Calculated properties

With DFT-r2SCAN, we obtain for Pd6PtCu5 (P2/m) a formation energy of -0.10 eV/atom.
Calculations on Ag1 O4 Pd1 Rh1 (Imma) with DFT-r2SCAN yield a formation energy of -0.62 eV/atom.